Calculated properties

hydroxylated hexagonal La2O3(0001), with 10.0 OH per nm², reaction O-H* + HfCl4 → O-HfCl3* + HCl (first ligand exchange), 1.20 nm² cell | r²SCAN+rVV10 (remark: not checked against measurements; other bonds change too) | E_ads before reaction (negative = bound): -3.93 eV | E(separated products) − E(separated reactants): -2.16 eV | reaction energy ΔE, separated reactants → adsorbed products (before desorption): -2.95 eV | product desorption energy: 0.79 eV
(001)-oriented silicon with a chemisorbed hydrogen adlayer (2×1 reconstruction), reaction SiH3CH3(g) + H* → SiH2CH3* + H2(g) (exchange with a surface group; the two bonds swap partners) at a surface Si atom, 2.36 nm² supercell | HSE06-D3(BJ)//r²SCAN+rVV10 (remark: not checked against measurements) | adsorption energy E_ads of the reactant (negative = exothermic): -0.34 eV | net energy change from isolated reactants to isolated products: -0.31 eV | ΔE (separated reactants → adsorbed products, before desorption): -0.38 eV | gaseous product desorption energy: 0.07 eV
α-cristobalite SiO2(101) with 4.9 single silanols per nm², reaction O-HfCl3* + Me2NNH2 → O-HfCl2(NHNMe2)* + HCl (co-reactant's ligand exchange; following O-H* + HfCl4 → O-HfCl3* + HCl; the grafted Hf is bonded to one O and one OH of the surface), 1.63 nm² cell | ωB97M-V//r²SCAN+rVV10 (remark: not checked against measurements) | E_ads before reaction (negative = bound): -1.28 eV | E(separated products) − E(separated reactants): 0.16 eV | reaction energy ΔE, separated reactants → adsorbed products (before desorption): -0.22 eV | product desorption energy: 0.38 eV
4H-SiC(000-1) with single-bilayer steps and hydrogen passivation everywhere but the reaction site, reaction B(CH3)3(g) → B(CH3)2* + CH3* (dissociative adsorption) at two neighbouring atoms of a step's edge (bare Si and bare Si), 2.62 nm² surface cell | HSE06-D3(BJ)//r²SCAN+rVV10 (remark: not checked against measurements; a structure isn't fully relaxed; its electronic state is in doubt) | E_ads before reaction (negative = bound): -1.31 eV | E(product) − E(separated reactants): -2.70 eV
β-Si3N4(0001) with 6.0 surface NH2 and 6.0 surface NH species per square nanometre, reaction N-HfCl2(NH2)* + NH3 → N-HfCl(NH2)2* + HCl (co-reactant's ligand exchange; following N-H* + HfCl4 → N-HfCl3* + HCl and then N-HfCl3* + NH3 → N-HfCl2(NH2)* + HCl; the grafted Hf is bonded to one N and three NH2 of the surface), 1.50 nm² surface cell | RPBE//r²SCAN+rVV10 (remark: not checked against measurements) | E_ads before reaction (negative = bound): -0.21 eV | E(separated products) − E(separated reactants): 1.26 eV | reaction energy ΔE, separated reactants → adsorbed products (before desorption): -0.07 eV | product desorption energy: 1.32 eV
bare Ge(100) slab with p(2×2) buckled dimer rows, etch step CH3Cl(g) → CH3 (on 1 Ge) + Cl (on 1 Ge) (CH3Cl breaking its C-Cl bond), 1.28 nm² surface cell | RPBE//r²SCAN+rVV10 (remark: not checked against measurements) | E_ads before reaction (negative = bound): 0.12 eV | energy of the product relative to the separated reactants: -1.58 eV
adsorbate-free Si(001)-2×1 with one Ge atom on the nearest crystallographically similar top site not bonded to the site, reaction SiH4(g) → SiH3* + H* (dissociative adsorption) at the two atoms of one dimer (bare Si and bare Si), 2.36 nm² surface cell | HSE06-D3(BJ)//r²SCAN+rVV10 (remark: not checked against measurements) | E_ads before reaction (negative = bound): -0.55 eV | E(product) − E(separated reactants): -2.30 eV
m-HfO2(-111), clean surface, etch step HF(g) → F (on 1 Hf) + H (on 1 O) (HF splitting its H-F bond, starting over Hf and O), 1.31 nm² surface cell | RPBE//r²SCAN+rVV10 (remark: not checked against measurements) | E_ads before reaction (negative = bound): 0.10 eV | energy of the product relative to the separated reactants: -1.48 eV
MgCl2 (10-14), ligand transfer Cl* + Hacac → acac* + HCl, which hands acac to a top Mg atom (originally bonded to 5 Cl), 1.56 nm² surface cell | HSE06-D3(BJ)//r²SCAN+rVV10 (remark: not checked against measurements) | E_ads before reaction (negative = bound): -1.24 eV | energy of reaction between the separated reactants and the separated products: -0.08 eV | reaction energy before product desorption, relative to the separated reactants: 0.25 eV
a-Al2O3 with an areal fluorine density of 7.2×10¹⁴ cm⁻², ligand transfer F* + Sn(acac)2 → acac* + SnF(acac), which hands acac to a top Al atom (originally bonded to 2 O and 2 F), 1.11 nm² surface cell | HSE06-D3(BJ)//r²SCAN+rVV10 (remark: not checked against measurements; one patch of a glass that a learned potential made; the surface is metastable, as it has a lower form) | E_ads before reaction (negative = bound): -2.23 eV | energy of reaction between the separated reactants and the separated products: -0.85 eV | reaction energy before product desorption, relative to the separated reactants: -2.29 eV | E_des of the gaseous product: 1.44 eV | reaction energy ΔE = E(separated products) − E(separated reactants), lowest-energy surface structure found: -0.99 eV
m-WO3(001), clean surface, etch step CH3F(g) → CH3 (on 1 O) + F (on 1 W) (CH3F breaking its C-F bond), 1.08 nm² surface cell | r²SCAN+rVV10 (remark: not checked against measurements) | E_ads before reaction (negative = bound): -0.79 eV | energy of the product relative to the separated reactants: -0.86 eV
GaN(11-20) surface without adsorbates, reaction Al(CH3)3(g) → Al(CH3)2* + CH3* (dissociative adsorption; Al(CH3)2 goes to the N atom and CH3 to the Ga atom) at two bonded surface atoms (bare Ga and bare N), 1.14 nm² surface cell | rev-vdW-DF2//r²SCAN+rVV10 (remark: not checked against measurements) | E_ads before reaction (negative = bound): -2.31 eV | product energy referenced to the separated reactants, at the energetically preferred site found: -2.13 eV